Simulation summary

| compound | system | theory | length of the new H-Zr bond in the product [Å] |
|---|---|---|---|
| β-ZrF4 (100) facet | ligand transfer F* + AlH(CH3)2 → H* + AlF(CH3)2, which hands H to a top Zr atom (originally bonded to 6 F), 1.54 nm² slab cell | r2SCAN+rVV10 | 1.83 |